- SiH2Cl2* → SiHCl2* + H* on δ-Ni2Si(100) (b < a < c), Ni-terminated, 5.7 Cl nm⁻² precoverage, 1.05 nm² of surface per periodic cell: optB88-vdW//rev-vdW-DF2 (remark: the same calculation in rev-vdW-DF2 missed its lab check on clean surfaces' barriers) transition-state energy relative to the gas-phase reactant -0.87 eV, difference in gas-referenced transition-state energy between the covered and clean surfaces (covered − clean) 0.78 eV
- non-crystalline InGaZnO4, O atom (of a hydroxyl; neighbours In at 2.05 Å (which has 6 O), In at 2.12 Å (6 O); H at 0.978 Å; 0.98 Å from the defect) at interstitial H (charge +1; as a hydroxyl; nearest metals Ga at 2.3 Å, In at 2.5 Å, Zn at 2.5 Å, In at 2.8 Å and In at 3.4 Å): r2SCAN with half a core hole (remark: such values missed their lab check; a learned potential made the glass; includes a lasting rearrangement of the glass) O K-edge onset energy relative to that of the same atom in the defect-free cell 1.56 eV, shift in the center of gravity of the O K-edge absorption relative to the same atom without the defect 1.43 eV